Computed values

HISS predicts that a nickel substitutional on titanium in anatase TiO2 (μ_tot(q = +2) = 2 μB, μ_tot(q = +1) = 1 μB) (remark: the same atoms are lower as another defect; the host itself traps this carrier about as well; this method missed its lab check) has a trap level Et − Ev (2+/+) of 1.16 eV and a trap depth Ec − Et (2+/+) of 3.31 eV.

HISS gives Ga on Si's site next to Zn on Si's site in diamond cubic Si (Fd-3m) (net spin 1 μB at charge 0 and 0 μB at charge -1) (remark: this method missed its lab check) a trap level Et − Ev (0/-) of 0.32 eV and a trap depth Ec − Et (0/-) of 1.09 eV.

r²SCAN+rVV10 with HSE06 band edges + a hydrogenic model with r²SCAN's band mass gives interstitial Au in wurtzite CdSe (P63mc) (remark: a lower state may be missing; spin-orbit coupling matters here, and is left out; less sure for a partly filled d or f shell) a trap level Et − Ev (+/0) of 1.57 eV and a trap depth Ec − Et (+/0) of 0.02 eV.

DD-r²SCAN predicts that Li on Ga's site next to Ti on Ga's site in beta-Ga2O3 (C2/m) (in its lowest form at each charge) (remark: its two charges lie on unlike sites or axes; not checked against measurements) has a trap level Et − Ev (0/-) of 1.96 eV, a pressure derivative of the (0/-1) level position above the valence-band maximum of 5 meV/GPa and a pressure coefficient of the (0/-1) transition level relative to the conduction band, as depth below the CBM of 40 meV/GPa.

HSE gives Bi on Al's site in Al7BN8 (Cm) (an ordered alloy, on the 4b site with 4 N neighbours at a mean 1.88 Å) (remark: spin-orbit coupling matters here, and is left out; a charge may not be stable; the carriers may be the host's own; the host's gap may be too narrow) a trap level Et − Ev (-/2-) of 4.57 eV and a trap depth Ec − Et (-/2-) of 0.47 eV.

DD-r²SCAN gives the calcium-silicon pair (Ca_Al–Si_Al) in alpha-Al2O3 (R-3c, No. 167) (energetically preferred configuration in each charge state) (remark: its two charges lie on unlike sites or axes; not checked against measurements) a trap level Et − Ev (0/2-) of 8.73 eV, a pressure derivative of the (0/-2) level position above the valence-band maximum of 41 meV/GPa and a pressure coefficient of the (0/-2) transition level relative to the conduction band, as depth below the CBM of 9 meV/GPa.

HSE predicts that the magnesium-yttrium pair (Mg_Hf–Y_Hf) in HfO2 (Pca2_1, No. 29) (energetically preferred configuration in each charge state) (remark: not checked against measurements) has a trap level Et − Ev (0/-) of 0.94 eV, a pressure derivative of the (0/-1) level position above the valence-band maximum of -2 meV/GPa and a pressure coefficient of the (0/-1) transition level relative to the conduction band, as depth below the CBM of 10 meV/GPa.

HSE06 on r²SCAN geometries predicts that interstitial Mo in amorphous Al3O3N (averaged over the lowest-energy site in each cell) (remark: not checked against measurements; a learned potential made the glass) has a trap level Et − Ev (4+/3+) of 1.62 eV, a trap level Et − Ev (3+/2+) of 1.62 eV, a trap level Et − Ev (2+/+) of 2.83 eV and a trap level Et − Ev (+/0) of 3.42 eV.

G0W0 from r²SCAN + r²SCAN relaxation energies predicts that a vanadium substitutional on tellurium in paratellurite (TeO2) (remark: less sure for a partly filled d or f shell; the host's gap may be too narrow; not converged with the cell's size; not checked against measurements) has a trap level Et − Ev (+/0) of 2.34 eV.

G0W0 from r²SCAN + r²SCAN relaxation energies gives palladium in an interstitial position in Y3Al5O12 garnet (remark: a lower state may be missing; less sure for a partly filled d or f shell; the host's gap may be too narrow; not converged with the cell's size; not checked against measurements) a trap level Et − Ev (2+/+) of 2.96 eV and a trap level Et − Ev (+/0) of 3.81 eV.

HSE06 + a hydrogenic model with r²SCAN's band mass predicts that an erbium substitutional on zinc in zinc-blende ZnS (F-43m, No. 216) (remark: the host's gap may be too narrow; this method missed its lab check; 4f levels left out) has a trap level Et − Ev (+/0) of 3.34 eV and a trap depth Ec − Et (+/0) of 0.04 eV.

r²SCAN+rVV10 predicts that Te-site NH2 substitutional in a freestanding trigonal-prismatic (2H) MoTe2 monolayer (remark: such values missed their lab check) has a trap level Et − Ev (+/0) of 0.66 eV, a trap depth Ec − Et (+/0) of 0.52 eV and an ε(+1/0) − E_vac of -4.42 eV.

r²SCAN+rVV10 with HSE06 band edges predicts that chromium in an interstitial position in orthorhombic GeSe (remark: a lower state may be missing; less sure for a partly filled d or f shell; a charge may not be stable) has a trap level Et − Ev (3+/2+) of 0.04 eV, a trap depth Ec − Et (3+/2+) of 1.31 eV, a trap level Et − Ev (+/0) of 0.92 eV, a trap depth Ec − Et (+/0) of 0.44 eV, a trap level Et − Ev (0/-) of 1.06 eV and a trap depth Ec − Et (0/-) of 0.30 eV.

HSE predicts that the aluminum-aluminum pair (Al_Ge–Al_Ge) in rutile GeO2 (P4_2/mnm, No. 136) (energetically preferred configuration in each charge state) (remark: not checked against measurements) has a trap level Et − Ev (0/-) of 0.24 eV, a pressure derivative of the (0/-1) level position above the valence-band maximum of -6 meV/GPa and a pressure coefficient of the (0/-1) transition level relative to the conduction band, as depth below the CBM of 59 meV/GPa.

r²SCAN predicts that the titanium-oxygen pair (Ti_Zr–O_i) in baddeleyite (ZrO2) (energetically preferred configuration in each charge state) (remark: not checked against measurements) has a trap level Et − Ev (0/2-) of 1.53 eV, a pressure derivative of the (0/-2) level position above the valence-band maximum of -19 meV/GPa and a pressure coefficient of the (0/-2) transition level relative to the conduction band, as depth below the CBM of 20 meV/GPa.

HISS predicts that a copper substitutional on boron in zinc-blende BAs (μ_tot(q = -1) = 1 μB, μ_tot(q = -2) = 0 μB) (remark: this method missed its lab check) has a trap level Et − Ev (-/2-) of 1.12 eV and a trap depth Ec − Et (-/2-) of 1.03 eV.

r²SCAN with HSE06 band edges predicts that a rhenium substitutional on aluminum in Ga3AlP4 (P-43m, No. 215) (alloy with ordered site occupancies) (remark: spin-orbit coupling matters here, and is left out; less sure for a partly filled d or f shell; a charge may not be stable) has a trap level Et − Ev (2+/+) of 0.14 eV and a trap depth Ec − Et (2+/+) of 2.14 eV.

DD-RSH-CAM predicts that a silver substitutional on zinc in MgZnSe2 (P-4m2, No. 115) (alloy with ordered site occupancies) (remark: less sure for a partly filled d or f shell; a charge may not be stable; a lower state may be missing; this method missed its lab check) has a trap level Et − Ev (2+/+) of 0.13 eV and a trap depth Ec − Et (2+/+) of 3.62 eV.

r²SCAN predicts that B on Si's site next to Cl on C's site in 4H-SiC (P63mc) (in its lowest form at each charge) (remark: not checked against measurements) has a trap level Et − Ev (+/0) of 2.09 eV, a pressure derivative of the (+1/0) level position above the valence-band maximum of 5 meV/GPa and a pressure coefficient of the (+1/0) transition level relative to the conduction band, as depth below the CBM of -3 meV/GPa.

r²SCAN with HSE06 band edges gives a bismuth substitutional on silicon in ZrSiO4 (I4_1/amd, No. 141) (remark: spin-orbit coupling matters here, and is left out; the host's gap may be too narrow; this method missed its lab check) a trap level Et − Ev (+/0) of 2.28 eV, a trap depth Ec − Et (+/0) of 4.17 eV, a trap level Et − Ev (0/-) of 2.82 eV and a trap depth Ec − Et (0/-) of 3.63 eV.

r²SCAN+rVV10 with HSE06 band edges predicts that an arsenic substitutional on gallium in GaAlSb2 (P-4m2, No. 115) (alloy with ordered site occupancies) (remark: a charge may not be stable; spin-orbit coupling matters here, and is left out) has a trap level Et − Ev (2+/+) of 0.13 eV and a trap depth Ec − Et (2+/+) of 0.96 eV.

G0W0 from r²SCAN + r²SCAN relaxation energies gives a lithium substitutional on dysprosium in bixbyite Dy2O3 (site 8a, first coordination shell 6 × O, average site–O distance 2.28 Å) (remark: the host's gap may be too narrow; the carriers probably lie mostly on the host's atoms; not converged with the cell's size; not checked against measurements; 4f levels left out) a trap level Et − Ev (2+/+) of 1.32 eV.

DD-RSH-CAM predicts that a scandium substitutional on molybdenum in 2H-MoSe2 (remark: less sure for a partly filled d or f shell; a charge may not be stable; this method missed its lab check) has a trap level Et − Ev (2-/3-) of 1.36 eV and a trap depth Ec − Et (2-/3-) of 0.03 eV.

HSE predicts that a platinum substitutional on hafnium in HfZrO4 (P2_1, No. 4) (alloy with ordered site occupancies) (remark: spin-orbit coupling matters here, and is left out; less sure for a partly filled d or f shell; a charge may not be stable; the carriers may be the host's own; the host's gap may be too narrow) has a trap level Et − Ev (2+/+) of 0.27 eV and a trap depth Ec − Et (2+/+) of 5.46 eV.